Calculated properties

ZrBeSi [P63/mmc], In substituting for Si, 1 in 8 | PBEsol | substitutional energy: 2.21 eV
trigonal ZrTi$_2$N$_3$ [P$\bar{3}$m1, no. 164], neutral Vac$_{\mathrm{Zr}}$ center, 24-atom cell, chemical potentials of the pure elements | PBE | defect formation energy: 2.64 eV